We ran LAK on r2SCAN geometries on an O atom (bonded to 3 In at 2.06 to 2.18 Å) in a-InGaZnO$_{4}$ (low density, 5.53 g/cc) (quenched, defect-free, sample ID 3) (remark: such values missed their lab check; a learned potential made the glass) and found that its quadrupole coupling C_Q of ¹⁷O is 3.68 MHz.